h-barium titanate | r2SCAN | ρ 5.86 g/cm3 | ΔE vs. competing phases 8 meV per atom | atomization energy per atom 6.45 eV atom⁻¹ [experimental value: density 5.806 g/cm³ (hexagonal)]
ZnMnO₂ (I4̄2d) | r2SCAN+U | ρ 5.05 g/cm3 | ΔE vs. competing phases 15 meV per atom
Sr₃Tm₂O₆ (R3̄c) | HSE06 | ρ 6.78 g/cm3 | ΔE vs. competing phases 95 meV per atom
ordered AgTe₀.₅Se₀.₅ (Pca2₁) | PBE | ρ 6.80 g/cm3 | ΔE vs. competing phases 24 meV per atom | atomization energy per atom 2.57 eV atom⁻¹